First-principles data

Compound  Space group  System  Functional  Remark  DOS within ~0.4 eV of E_F [states/eV per atom]
Co2Ni3Si10  No. 139  pressure: 6 GPa  WC  -  0.169
TiW2MoS8  P3m1  +3% uniaxial strain along [11-20], other dimensions held  PBE+D3(BJ)  doubtful  0.138